DFT results

Calculations on Ta3Mo2Rh (space group P4/mmm) with PBEsol yield an energy of formation of -0.28 eV per atom.
Calculations on Pb2GeO4 (space group I4/mmm) with PBEsol yield an energy of formation of -1.36 eV per atom.
With PBEsol, we obtain for Cs3CrO8 (space group I-42m) a density of 4.536 g/cm³, a mean distance to the nearest neighbour of 1.849 Å, a lattice constant a of 7.254 Å, a lattice constant c of 8.053 Å and a mean distance from the Cs site to its first shell of neighbours of 3.160 Å.
Calculations on rhombohedral Sr₂OsRhO₆ (space group R-3) with HSEsol yield a largest spin moment on one atom of 2.053 μB.
With PBEsol+DMFT, we obtain for FeCo4Ga3 (space group R-3m) (-2% biaxial strain in the (0001) plane) a calculated band gap of 0.00 eV.
Calculations on monoclinic ZnBi₂O₄ (space group C2/m) with MACE-MPA-0 (machine-learned potential) yield a lowest optical phonon at the zone centre (negative if imaginary) of -83.88 cm⁻¹.
Calculations on tetragonal Ta₄RuFe₃ (space group P4/mmm) with AM05 (remark: doubtful: it includes the strain energy of another functional's geometry) yield an energy of formation of -0.19 eV per atom.
Calculations on 36H-silicon carbide (+6.75% [0001]/[11-20] shear strain) with DD-RSH-CAM yield a calculated smallest direct gap of 3.833 eV. Experimentally, unstrained SiC (3C, F-43m) has a smallest direct gap of 6.0 eV (298 K).
Calculations on orthorhombic Mn₅Fe (space group Amm2) with MACE-MPA-0 (machine-learned potential) (remark: without LO-TO splitting) yield a top optical phonon of 240 cm⁻¹.
With HISS, we obtain for trigonal TiMoReS₆ (space group P3m1) (under an applied pressure of 4 GPa) a largest spin moment on one atom of 0.608 μB.
Calculations on trigonal Hf₆GaAs₂ (space group P3) with PBEsol yield a volume of 18.8 Å³ per atom.
Calculations on Ca2Rh (space group Pnma) with PBEsol yield an energy of formation of -0.26 eV per atom.